{"formula": "monoclinic ZrTa2WC4", "sg": "C2/m, no. 12", "xc": "HISS", "density of states within about 0.2 eV of the Fermi level [states/eV per atom]": 0.274}